gaseous RuI2⁻ (quartet, anion of: ruthenium diiodide) was studied in ωB97X-D3(BJ), where its Ru–I distance (center to ligand) equals 2.603 angstrom and its I–Ru–I interatomic angle equals 180 °.
gaseous RuI2(CO)2 (name: dicarbonyldiiodoruthenium) was studied in ωB97X-D3(BJ), where its Ru–I distance (center to ligand) equals 2.560 angstrom, its Ru–C distance (center to ligand) equals 1.814 angstrom, its C–Ru–C interatomic angle equals 89 °, its θ_C-Ru-I equals 98 ° and its I–Ru–I interatomic angle equals 157 °.
Within ωB97X-D3(BJ), gaseous RuI2(CO)4 (name: tetracarbonyldiiodoruthenium) is found to have a Ru–I distance (center to ligand) of 2.685 angstrom, a shortest central atom–ligand distance d(Ru–C) of 1.922 angstrom, a longest center-to-ligand Ru–C distance of 1.970 angstrom, a smallest ∠(C–Ru–C) of 94 °, a max. bond angle C-Ru-C of 167 ° and a narrowest C–Ru–I angle of 85 °.
Within PBE0-D3(BJ), gaseous RuI (remark: spin-orbit coupling is treated only roughly) is found to have a Ru-L bond length (L bound through I) of 2.565 angstrom, an IAO atomic charge at the Ru center of 0.42 e and a Bader charge of the central Ru atom of 0.42 e.